First-principles data

PBE run on Ga2AlP3 [P3m1], +2.4% [1-100] uniaxial strain, lateral dimensions fixed finished: strain-induced change in total energy = 5.687 meV/atom, longitudinal stress in uniaxial tension (+) or compression (−) = 3.525 GPa
PBE+D3(BJ) run on PtTe [R-3m], +2% biaxial strain in the (0001) plane, other dimensions held (remark: doubtful) finished: strain-induced change in total energy = 11.73 meV/atom
PBEsol run on ordered TlGaSe0.5Te1.5 [Fmm2], (100)-plane biaxial strain: +2% finished: strain-induced change in total energy = 3.423 meV/atom, direction-averaged in-plane stress σ_ip (positive for tension) = 0.996 GPa
r2SCAN run on ordered Zn0.5Hg0.5Se0.75Te0.25 [Pm], under uniaxial strain of +1.2% in the [100] direction finished: strain-induced change in total energy = 0.954 meV/atom, longitudinal stress in uniaxial tension (+) or compression (−) = 0.942 GPa
PBEsol+D3 run on AgCuF4 [P21/c], +2.4% [001]/[010] shear strain (remark: doubtful: it relaxed to a cell whose proportions differ from the given one's by over 8%) finished: strain-induced change in total energy = 1.104 meV/atom, stress in shear = 1.240 GPa
MACE-MPA-0 (machine-learned potential) run on ordered Hf0.5Ti0.5O2 [Cm], (010)-plane biaxial strain: +3% finished: strain-induced change in total energy = 19.53 meV/atom, direction-averaged in-plane stress σ_ip (positive for tension) = 7.211 GPa
PBEsol run on rh-indium oxide, (0001)-plane biaxial strain: -1.5% finished: strain-induced change in total energy = 5.972 meV/atom, direction-averaged in-plane stress σ_ip (positive for tension) = -4.733 GPa
PET-OMAD-S+D3(BJ) (machine-learned potential) run on Mg5Zn3O8 [R3m], -1.5% biaxial strain in the (0001) plane finished: strain-induced change in total energy = 5.155 meV/atom, direction-averaged in-plane stress σ_ip (positive for tension) = -5.970 GPa
PBEsol+D3(BJ) run on SiGeO4 [I41md], -1% uniaxial strain along [001] finished: strain-induced change in total energy = 1.501 meV/atom, longitudinal stress in uniaxial tension (+) or compression (−) = -5.473 GPa
SevenNet-l3i5 (machine-learned potential) run on GaAlO3 [R3c], +3% [0001] uniaxial strain, lateral dimensions fixed finished: strain-induced change in total energy = 9.577 meV/atom, longitudinal stress in uniaxial tension (+) or compression (−) = 10.77 GPa
PET-OMat-S (machine-learned potential) run on Sr2MnCoO6 [P4/mmm], +5.4% [100]/[001] shear strain finished: strain-induced change in total energy = 9.198 meV/atom, stress in shear = 4.633 GPa
PET-OMat-S (machine-learned potential) run on 6H-ZnS [P63mc], +1.6% biaxial strain in the (0001) plane, other dimensions held finished: strain-induced change in total energy = 5.326 meV/atom, direction-averaged in-plane stress σ_ip (positive for tension) = 2.535 GPa
PBE run on silver cobalt oxide [R-3m], under uniaxial strain of +1.5% in the [0001] direction finished: strain-induced change in total energy = 2.051 meV/atom, longitudinal stress in uniaxial tension (+) or compression (−) = 3.768 GPa
PBE+D3(BJ) run on ordered MoS0.25Se1.5Te0.25 [Pm], +4.5% [010] uniaxial strain, lateral dimensions fixed finished: strain-induced change in total energy = 19.89 meV/atom, longitudinal stress in uniaxial tension (+) or compression (−) = 6.825 GPa
r2SCAN run on In2Ge2O7 [Fd-3m], +1% biaxial strain in the (001) plane finished: strain-induced change in total energy = 2.683 meV/atom, direction-averaged in-plane stress σ_ip (positive for tension) = 4.479 GPa
MACE-MPA-0+D3(BJ) (machine-learned potential) run on Bi3SbTe6 [R3m], (0001)-plane biaxial strain: +2% finished: strain-induced change in total energy = 4.311 meV/atom, direction-averaged in-plane stress σ_ip (positive for tension) = 1.007 GPa
PET-OMAD-S (machine-learned potential) run on Ta2PdS6, sheet, +1.5% biaxial strain in its plane finished: strain-induced change in total energy = 4.921 meV/atom, avg. in-plane σ_2D (tension > 0) = 1.584 N/m
PBEsol run on Nb6BiSb [Pm-3], (001)-plane biaxial strain: -0.5% finished: strain-induced change in total energy = 1.141 meV/atom, direction-averaged in-plane stress σ_ip (positive for tension) = -1.883 GPa
MACE-MPA-0 (machine-learned potential) run on Zr5CuPb3 [P63/mcm], -0.5% biaxial strain in the (0001) plane finished: strain-induced change in total energy = 0.921 meV/atom, direction-averaged in-plane stress σ_ip (positive for tension) = -1.319 GPa
PET-OMAD-S (machine-learned potential) run on W5MoN6 [Imm2], (001)-plane biaxial strain: +1.5% finished: strain-induced change in total energy = 7.835 meV/atom, direction-averaged in-plane stress σ_ip (positive for tension) = 8.711 GPa
r2SCAN run on ordered Sc0.25Ga0.25Al0.5N [Pm], (010)-plane biaxial strain: +3% finished: strain-induced change in total energy = 23.16 meV/atom, direction-averaged in-plane stress σ_ip (positive for tension) = 10.51 GPa
PBEsol run on K4PtNiH4 [P4/mmm], -3% uniaxial strain along [110] finished: strain-induced change in total energy = 2.622 meV/atom, longitudinal stress in uniaxial tension (+) or compression (−) = -1.404 GPa
SevenNet-l3i5+D3(BJ) (machine-learned potential) run on ordered SnS1.75Se0.25 [Cm], (100)-plane biaxial strain: -3% finished: strain-induced change in total energy = 20.17 meV/atom, direction-averaged in-plane stress σ_ip (positive for tension) = -4.952 GPa
LDA run on chalcopyrite copper indium diselenide, +2.25% [100]/[001] shear strain finished: strain-induced change in total energy = 1.260 meV/atom, stress in shear = 0.777 GPa